When Cu2TlInTe4 in C2 is calculated with DFT (LDA) (remark: doubtful: it includes the strain energy of another functional's geometry), the ΔE_mix vs. I-42d CuInTe2 and I-42d CuTlTe2 is 0.505 meV/atom. When tetragonal La2Pt4Al3Si in No. 115 is calculated with DFT-r2SCAN, the a is 4.332 Å and the cell length c is 10.21 Å. We ran DFT-HSE06 on a thin film exposing the (110) face of CoPt5 (about 8 Å thick ({100} on the underlying cubic axes)) and found that its total magnetic moment per atom is 0.59 μ_B/atom. We ran rVV10 on TaWS3Se in Cm and found that its formation energy per atom is -0.90 eV atom⁻¹. We ran WC on a (110)-oriented surface of cubic RhPSe in No. 198 (8.2 Å film) (remark: doubtful: the gap is so narrow that the bands may be crossed or inverted) and found that its theoretical energy gap is 0.03 eV. We ran DFT-HSE06 on a neutral missing Bi atom in tetragonal La6AlBi in No. 123 (32-atom cell) and found that its density of states within about 0.4 eV of the Fermi energy is 1.074 states/eV per atom. When the (10-10) surface of La2AsTe in R-3m (11.4 Å film) is calculated with HSE12 (remark: doubtful: it includes the strain energy of another functional's geometry), the surface energy σ is 1.12 J/m^2. When neutral antisite P on the As sublattice (site 4 of 4) in trigonal In3Al3P2As4 in No. 156 (48-atom cell) is calculated with DFT-HSE06, the average outward displacement of the defect's nearest neighbors is -0.056 Å and the maximum change in position of a host atom is 0.070 Å. When tetragonal Ba4Rh2AgAuN2 in No. 139 is calculated with mBEEF, the density of states within about 0.4 eV of the Fermi energy is 0.387 states/eV per atom and the ΔE_mix vs. P4/mmm Ba2RhAgN and P4/mmm Ba2RhAuN is -0.013 meV/atom. When La substituting for Y in YVOSe2 in C2/m (1 in 6) is calculated with DFT-PBEsol, the density of states within about 0.4 eV of the Fermi energy is 0.571 states/eV per atom, the spin polarisation near the Fermi level is 91.31 %, the total spin moment m_s of the cell is 12.12 μB and the largest single-site spin moment (m_max) is 1.875 μB. We ran r2SCAN+rVV10 on Ag substituting for Ta in wolframite-type GaTaO4 in P2/c (1 in 8) and found that its substitution energy is 13.15 eV. We ran DFT-PBEsol on a neutral missing N atom in triclinic Zr8ZnN4 in No. 2 (26-atom cell, from the pure elements) (remark: doubtful: it relaxed to a cell whose proportions differ from the given one's by over 8%) and found that its ΔE_f is 4.24 eV. We ran MS-PBEl on a (10-11)-oriented surface of rhombohedral Rb2HfCl6 in No. 148 (11.6 Å film) (remark: doubtful: it includes the strain energy of another functional's geometry) and found that its surface energy σ is 0.02 J/m^2. We ran PET-OMat-S (machine-learned potential) on monoclinic Fe2Co2Al7 in No. 12 and found that its formation energy per atom is -0.39 eV atom⁻¹. When tetragonal Ba2IrGaN in No. 123 is calculated with PET-OMat-S (machine-learned potential), the G_VRH is 22.77 GPa, the Young's modulus (Voigt–Reuss–Hill average) is 60.38 GPa, the elastic stiffness coefficient c11 is 84.81 GPa, the elastic stiffness coefficient c12 is 18.39 GPa, the elastic stiffness coefficient c13 is 25.36 GPa and the elastic stiffness coefficient c33 is 289.2 GPa. We ran DFT-r2SCAN on a (10-10) film of RuB (about 12 Å thick, with P for the outermost B) and found that its density of states within about 0.2 eV of the Fermi energy is 0.325 states/eV per atom. When monoclinic Au8Ga2Sb in No. 12 is calculated with DFT-r2SCAN, the formation energy per atom is -0.03 eV atom⁻¹. We ran DFT (LDA) on a (100)-oriented surface of orthorhombic InAu3Sn in No. 59 (7.4 Å film) (remark: doubtful: it includes the strain energy of another functional's geometry) and found that its surface energy σ is 0.84 J/m^2. We ran r2SCAN+D3(BJ) on Cd incorporated on the Ta sublattice (6-fold site) in tetragonal Ta3B2 in No. 127 (1 in 24) and found that its density of states within about 0.4 eV of the Fermi energy is 0.296 states/eV per atom. We ran mBEEF on δ-Pd2Al3 in No. 164 and found that its density of states within about 0.4 eV of the Fermi energy is 0.230 states/eV per atom. When Si incorporated on the Ga sublattice in orthorhombic Ba2Pt5Ga4 in No. 69 (1 in 12) is calculated with GAM (remark: doubtful: it includes the strain energy of another functional's geometry), the substitution energy is -0.14 eV. We ran PBEsol+DMFT on tetragonal Hf2VC3 in No. 139 and found that its highest long-lived on-site d-electron moment in the paramagnetic (PM) phase is 0.182 μB, its largest equal-time local magnetic moment of any d shell is 1.745 μB and its quasiparticle mass renormalization is 1.141. We ran DFT-HSE06 on monoclinic Zr4Ta2Si3C2 in No. 5 and found that its average volume per atom is 16.9 Å^3/atom. We ran r2SCAN+rVV10+SOC on a (110)-oriented surface of tetragonal Sn2GeSi in No. 122 (8.6 Å film, hydrogen-capped) and found that its theoretical energy gap is 1.20 eV. We ran DFT (LDA) on rhombohedral MoSSe in No. 160 and found that its electron band mass is 0.61 m_0. We ran SevenNet-l3i5 (machine-learned potential) on antiperovskite Sr3SnO and found that its average volume per atom is 27.8 Å^3/atom. When Si3CGe2 in Cm is calculated with r2SCAN+SOC, the density of states within about 0.4 eV of the Fermi energy is 0.036 states/eV per atom. When rhombohedral La2PtPd in No. 166 is calculated with DFT-PBEsol, the theoretical energy gap is 0.00 eV. When a neutral O vacancy (site 1 of 2) in LuH2O2Cl in P21/m (24-atom cell, from the pure elements) is calculated with DFT-HSE06, the ΔE_f is 4.27 eV. We ran DFT-PBEsol on Ru incorporated on the Co sublattice in tetragonal Fe3Co4Al in No. 123 (1 in 16) and found that its density of states within about 0.4 eV of the Fermi energy is 0.700 states/eV per atom, its spin polarisation near the Fermi level is -41.64 % and its largest single-site spin moment (m_max) is 2.808 μB. We ran DFT-PBEsol on V4Co3Pd3 in Pm and found that its total magnetic moment per atom is 0.11 μ_B/atom. When a (001)-oriented surface of monoclinic Mg2Au9 in No. 12 (18.7 Å film) is calculated with DFT-HSE06, the theoretical energy gap is 0.00 eV.